DFT results

HISS predicts that Ca2Co3Cd (space group R-3m) (spins up-up-down) has a theoretical energy band gap of 0.00 eV.